DFT (PBEsol) gives a neutral Zn interstitial in triclinic Zn5Cd5S2Te8 (space group P1) (40-atom supercell, referenced to the pure elements) an energy of formation of 1.2 eV.
PBEsol+D3(BJ) predicts that tetragonal GaAlP2 (space group P-4m2) has a volume of 20 Å^3/atom.